Computed values

DFT-r2SCAN gives Cu13Ta6Nb6O36 (C2/m) a computed energy band gap of 0.00 eV. DD-r²SCANH with spin-orbit coupling gives AgBeAlTe3 (P2_1) a computed energy band gap of 2.53 eV. r²SCANh gives CuZn7Al7GeP8S8 (R3m) a computed energy band gap of 1.60 eV. DFT-HSE06 gives Sr3Te2S (P-3m1) a computed energy band gap of 2.40 eV. DFT-HSE06 predicts that MgGa3SnP5 (P1) has a computed energy band gap of 2.03 eV. DFT-HSE06 gives BaCu2ThS4 (C2/m) a computed energy band gap of 1.79 eV. DFT-HSE06 gives Zn8B12O25 (Cm) a computed energy band gap of 3.45 eV. DFT-HSE06 predicts that zinc-blende CdS has a computed energy band gap of 2.11 eV. In the lab, it shows a band gap of 2.4 eV (sphalerite). DFT-HSE06 gives K2OsO3 (Immm) a computed energy band gap of 1.49 eV. DFT-HSE06 predicts that GaGeH3CO3 (P-1) has a computed energy band gap of 5.29 eV. r²SCAN+U predicts that KBaNiUO6 (P4/nmm) has a computed energy band gap of 0.77 eV. DFT-HSE06 gives Sn3V4O16 (C2/m) a computed energy band gap of 4.35 eV.